Calculated properties

Q: What does PBE give for the (110) surface of cubic Ta2MoCo (No. 225) (t_film = 6.7 Å)?
A: The net spin moment is 0.07 μB/atom.

Task: estimate the PBEsol result for the (10-10) surface of FeBC (P63mc) (9.4 Å film) (remark: doubtful: the cells may differ in a second way, such as a distortion that only some of them made, so their differences needn't come from the stated change).
Answer: net spin moment 0.86 μB/atom

Q: What does PBE give for the (110) surface of C1b MnPtSb (t_film = 4.4 Å)?
A: The net spin moment is 1.38 μB/atom.

Task: estimate the PBE result for HfZrFe4 (P-6m2).
Answer: net spin moment 0.93 μB/atom